Simulation summary

Ta on the Ti site (Ta_Ti) in Ti-Al compound Ti2Al5 (#139) (1 in 10) was studied in v2-sregTM, where its density of states within about 0.4 eV of the Fermi level equals 0.674 states/eV per atom.